Simulation summary

Q: What does r²SCAN give for Cr2FeV3 in P4/mmm?
A: The interband ε_2 at 0.5 eV is 40, the interband ε_2 at 0.75 eV is 37, the interband ε_2 at 1 eV is 35, the interband ε_2 at 1.25 eV is 29, the interband ε_2 at 1.5 eV is 26 and the interband ε_2 at 2 eV is 25.

Q: What does r2SCAN+rVV10 give for Y4GeSb2Se in P2/m?
A: The elastic tensor component C11 is 126 GPa, the elastic tensor component C12 is 35.8 GPa, the elastic tensor component C13 is 48.3 GPa, the elastic tensor component C22 is 121 GPa, the elastic tensor component C23 is 51.2 GPa and the elastic tensor component C33 is 112 GPa.